orthorhombic La7GdO12 (space group No. 24) by r²SCAN -> NN Gd–O separation 2.31 angstrom, NN La–O separation 2.40 angstrom
tetragonal Ca4GeP4 (space group No. 137), Ca-on-Ge antisite defect by r²SCAN with HSE06 band edges (remark: further charges may be stable) -> (+2/0) thermodynamic transition level above the valence band edge 0.30 eV, (+2/0) thermodynamic transition level below the conduction band edge 0.50 eV, (0/-2) thermodynamic transition level above the valence band edge 0.42 eV, (0/-2) thermodynamic transition level below the conduction band edge 0.38 eV
Al3O3N (space group R-3m), N on O's site by r²SCAN with HSE06 band edges -> N_unpaired (q = +2) 1, N_unpaired (q = +1) 0.00, N_unpaired (q = 0) 1, N_unpaired (q = -1) 0.00
cubic Bi12TiO20 (space group No. 197), neutral Bi-site vacancy, Bi-rich by r²SCAN -> energy of formation 5.41 eV